Task: estimate the r2SCAN+rVV10 result for Pm-3m LaCd(100) on F-43m ZrCoBi(100) (remark: this method failed a lab check: work of separation).
Answer: work of separation 2.32 J/m²

Task: estimate the r2SCAN+rVV10 result for Cu2O(111) (Pn-3m) grown on HfS2(0001) (P-3m1).
Answer: work of separation 0.72 J/m², shortest distance across 2.23 Å and interface dipole -0.39 eV

Task: estimate the r2SCAN+rVV10 result for La2SiO5(010) (P21/c) grown on TlBr(110) (Pm-3m).
Answer: work of separation 0.76 J/m², shortest distance across 2.46 Å and interface dipole -0.71 eV

Q: What does r2SCAN+rVV10 give for CuZn(110) bonded to La2SiO5(100) (remark: this method failed a lab check: a work of adhesion's change between two substrates)?
A: The work of separation is 0.81 J/m², the work of adhesion (at most twice the metal's surface energy) is 0.81 J/m² and the contact angle is 120 degrees.

Q: What does r2SCAN+rVV10 give for HfTe2(0001) (P-3m1) grown on Mg(0001) (P63/mmc)?
A: The work of separation is 0.51 J/m², the shortest distance across is 2.92 Å and the contact potential is 0.98 eV.

Q: What does r2SCAN+rVV10 give for IrF3(01-12) (R-3c) grown on BeSe(110) (F-43m)?
A: The work of separation is 1.67 J/m², the shortest distance across is 1.54 Å and the interface dipole is 1.80 eV.

Q: What does r2SCAN+rVV10 give for PaAs(100) (Fm-3m) grown on InGaP2(001) (P-4m2) [zincblende (100)] (remark: this method failed a lab check: work of separation)?
A: The work of separation is 1.77 J/m².

Task: estimate the r2SCAN+rVV10 result for In(101) bonded to LaOCl(001) (remark: this method failed a lab check: a work of adhesion's change between two substrates).
Answer: work of separation 0.29 J/m², work of adhesion (at most twice the metal's surface energy) 0.29 J/m² and contact angle 116 degrees